## CeNi<sub>2</sub>Al<sub>3</sub> (P6/mmm, hexagonal), cerium-site potassium (KCe), 1 of 6 replaced
PBEsol results
ΔE<sub>sub</sub>: 3.56 eV

## ZrPdSb (Pnma, orthorhombic), neutral zirconium on the palladium site (ZrPd), 24-atom supercell, referenced to the pure elements
r2SCAN results
ΔE<sub>f</sub>: 1.22 eV

## BaNiO2 (#63), (100) face, 11.3 Å slab
PET-MAD-S 1.6 (machine-learned potential) results
specific surface energy: 1.30 J/m^2

## MgPbSSe (P-6m2, hexagonal)
PBEsol results
volume: 23.0 Å³/atom

## YScGa (P4/nmm), (100) surface, 10.6 Å film
r2SCAN+D3(BJ)+SOC results
electronic density of states near the Fermi level (within about 0.2 eV): 1.437 states/eV per atom

## IrRh<sub>2</sub>Zn (I4/mmm, tetragonal)
r2SCAN+rVV10 results
electronic density of states near the Fermi level (within about 0.2 eV): 0.675 states/eV per atom
average Fermi velocity: 3.838 10⁵ m/s

## half-Heusler TmPtSb
SevenNet-0 (machine-learned potential) results
volume: 23.6 Å³/atom

## Sc<sub>4</sub>RhGa<sub>3</sub>, (110) thin film, around 9 angstroms thick, outermost gallium swapped out for indium
HSE06 results
electronic density of states near the Fermi level (within about 0.2 eV): 0.515 states/eV per atom

## BaVNiP<sub>2</sub> (I-4m2, tetragonal)
r2SCAN results
electronic density of states near the Fermi level (within about 0.2 eV): 0.339 states/eV per atom
spin polarization ratio near the Fermi energy: 54.11 %
polycrystalline shear modulus in the Voigt-Reuss-Hill approximation: 44.74 GPa
Hill-averaged Young's modulus: 112.7 GPa
stiffness matrix element C11: 155.3 GPa
stiffness matrix element C12: 42.01 GPa

## delafossite YCuO<sub>2</sub> (R-3m, rhombohedral)
DD-r2SCANH results
computed widest band gap in the vicinity of the Fermi level: 4.479 eV
computed highest occupied to lowest unoccupied eigenvalue gap: 4.479 eV
lab value: YCuO2 (phase not stated): optical gap = 3.5 eV

## SrLaCo (Cmcm, orthorhombic), (001) slab, 9.8 Å thick layer
HSE06 results
workfunction: 2.16 eV

## BaIrAs2 (Cmcm), (001) surface, 6.8 Å film
HSEsol results
workfunction: 3.40 eV